{"formula": "SnSi3Ge4", "sg": "P-43m", "xc": "PET-MAD-S 1.6 (machine-learned potential)", "energy of mixing from SiGe and SnGe in the F-43m structure [meV/atom]": 42.26}